| Compound | Symmetry | Case | Theory | Electron affinity [eV] | expt. |
|---|---|---|---|---|---|
| MgBe$_2$As$_2$ (11$\bar{2}$0) surface | P$\bar{3}$m1, no. 164 | film thickness 15.1 Å | LAK | 3.5 | - |
| ordered Ge$_{0.5}$Si$_{0.5}$O$_2$ (100) surface | Cmmm, no. 65 | film thickness 15.2 Å | HSE06@PBE | 4.5 | - |
| fluorite CaF$_2$ (111) surface | - | film thickness 12.5 Å | PBEsol | 1.3 | - |
| hexagonal CdTe (10$\bar{1}$0) surface | P6$_3$mc, no. 186 | film thickness 11.9 Å | HSE03 | 3.7 | CdTe (zinc blende, F-43m): electron affinity = 4.3 eV |